Simulation summary

Compound; Symmetry; System; Functional; Result
V3Zn2Pb2AgO12; I4_1/acd; temperature: 300; Boltzmann equation in r²SCAN+U; "average frequency-normalised phonon broadening at 300 K at the r2SCAN+U level 7.3 %; r2SCAN+U coherence fraction κ_C/(κ_P + κ_C) at 300 K 66 %"
TaCu2TlTe4; C2; -; HSE06; computed VBM–CBM gap 1.5 eV
SnRh; Pnma; (102)-oriented surface; r²SCAN; workfunction 4.4 eV
NiMg11O12; P4/mmm; -; r²SCAN+U; "crystal density 3.86 g/cc; energy above the convex hull of competing phases 2 meV per atom"